Calculated properties

Q: What does rev-vdW-DF2 give for the (10-10) surface of Nb6CN2 [P-31m, no. 162] (4.6 Å film)?
A: The mean density of states in a window of roughly ±0.2 eV centred on EF is 0.710 states/eV per atom.

Q: What does r2SCAN+SOC give for the (1 0 0) surface of LaAuGaAl2 [Imm2, no. 44] (8.6 Å film)?
A: The work function Φ is 4.0 eV.

Task: estimate the r2SCAN meta-GGA result for the (010) surface of Pd5Au [C2/m] (8.3 Å film).
Answer: average nearest-neighbour interatomic distance 2.712 angstrom, separation of the film's two opposite outermost atomic planes 6.803 angstrom and shortest nearest-neighbor distance 2.706 angstrom

Task: estimate the r2SCAN+D3(BJ) result for an indium dopant on a vanadium site (In_V) in 1T-VS2 (1 in 9).
Answer: mean density of states in a window of roughly ±0.4 eV centred on EF 0.450 states/eV per atom, spin polarization P close to the Fermi level 75.82 %, net μ_spin per cell 7.015 μB and max. atomic spin moment ms 1.294 μB